Simulation summary

| formula | case | theory | remark | deformation energy of the sheet [eV] |
|---|---|---|---|---|
| one Ti atom on free-standing monolayer 1H-WSe2 with two neighbouring Se vacancies in the upper face | at the transition state for passing through | r2SCAN+rVV10 | the top is a crossing of two electronic states | 2.76 |